Computed values

crystal, space group, theory, computed energy band gap [eV], measured
osmium disilicide, Cmce, HSE06, 1.5, band gap 1.4 eV (orthorhombic)